Crystal; Space group; Case; Functional; Remark; Surface energy [J/m2]
PtRh2(100); No. 139; thickness t = 8.1 Å; r2SCAN+SOC; doubtful: it includes the strain energy of another functional's geometry; 2.46
CdHg4SeTe4; Imm2; (010) surface, 9.1 Å film; DFT (LDA); doubtful: it includes the strain energy of another functional's geometry; 0.27
ordered Mg0.5Cd0.25Zn0.25O(11-20); No. 156; thickness t = 8.3 Å; DFT (LDA); doubtful: it includes the strain energy of another functional's geometry; 1.25
CsCl-type HgCa(110); No. 221; thickness t = 15.8 Å; rev-vdW-DF2; -; 0.70
PdSrP(11-20); No. 187; thickness t = 8.2 Å; DFT-HSE06; doubtful: it includes the strain energy of another functional's geometry; 1.05
MoTi2CrN4(11-20); No. 156; thickness t = 7.0 Å; DFT-HSE06; doubtful: it includes the strain energy of another functional's geometry; 2.20
AgCaSr(001); No. 12; thickness t = 21.7 Å; PBEsol+D3(BJ); doubtful: it includes the strain energy of another functional's geometry; 0.78
RuCs4O4(100); No. 87; thickness t = 12.8 Å; MACE-MPA-0 (machine-learned potential); not the ground state; 0.20
Nb5Mo; P4/mmm; (110) surface, 6.9 Å film; SOGGA; doubtful: it includes the strain energy of another functional's geometry; 2.67
PdV(100); No. 129; thickness t = 4.6 Å; DFT-r2SCAN; -; 1.95
TiMoSn; I4/mmm; (110) surface, 4.4 Å film; SevenNet-0 (machine-learned potential); -; 1.27
PtB(11-20); No. 164; thickness t = 9.2 Å; HISS+SOC; doubtful: it includes the strain energy of another functional's geometry; 2.08